compound & system & method & remark & result \\
\hline
bare Co(0001) & Br atom (bonded to Hf, and to 3 Co of the surface; one of 2 alike) of intact adsorbed HfBr4, coverage 1.19 per nm² & PBEsol ΔSCF on r²SCAN+rVV10 geometries & not checked against measurements & ΔBE(Br 3d5/2) vs. Br bonded to Hf in HfBr$_{4}$(g) (adsorbate-free surface work function Φ added) -1.67 eV \\
hydroxylated MgO(111), with 13.1 bridging OH per nm² & Br atom (no bond to the surface; accepting 3 H bonds from O) of reacted HBr (split into Br (with no bond to the surface) and H (on O)), coverage 1.09 per nm² & r²SCAN ΔSCF on r²SCAN+rVV10 geometries & not checked against measurements; other products may be lower & Br 3d5/2 XPS chemical shift referenced to the Br atom bonded to H in the free HBr molecule -6.59 eV; Br 3d5/2 BE shift, initial-state part (reference: Br bonded to H in gas-phase HBr) -4.72 eV; final-state effect on the Br 3d5/2 core-electron binding energy shift from Br bonded to H in gaseous HBr -1.87 eV \\
adsorbate-free (111) surface of CoSi$_{2}$ with Si/Co/Si as its top three atomic layers & Br atom (bonded to Ti; one of 2 alike) of intact adsorbed TiBr4, coverage 0.91 per nm² & RPBE ΔSCF on r²SCAN+rVV10 geometries & not checked against measurements; partly dissociated, with a bond stretched by over 18%; at best metastable, as a reacted form is lower & ΔBE(Br 3d5/2) vs. Br bonded to Ti in TiBr$_{4}$(g) (adsorbate-free surface work function Φ added) -2.26 eV \\
zinc-blende ZnS(110) surface with one H$_{2}$S for every top-layer Zn, a third of them dissociated into SH and H & Br atom (bonded to Zn of the surface; accepting 2 H bonds from S) of reacted HBr (split into Br (on Zn) and H (on S)), coverage 0.82 per nm² & r²SCAN ΔSCF on r²SCAN+rVV10 geometries & not checked against measurements; the surface is metastable, as it has a lower form; other products may be lower & Br 3d5/2 XPS chemical shift referenced to the Br atom bonded to H in the free HBr molecule -4.09 eV; Br 3d5/2 BE shift, initial-state part (reference: Br bonded to H in gas-phase HBr) -1.36 eV; final-state effect on the Br 3d5/2 core-electron binding energy shift from Br bonded to H in gaseous HBr -2.73 eV \\